crystal, case, method, remark, binding energy (positive if bound) relative to a free N atom (charge 0 before and after) [eV]
oxygen-vacancy–nitrogen complex near the interface of an amorphous ZrO₂ film on amorphous Al₂O₃, "0.1 Å deep in a-Al₂O₃, measured from interface 1", HISS, one site in one model; a nearby site is lower; a lower state of another sort isn't counted; not checked against measurements, 6.57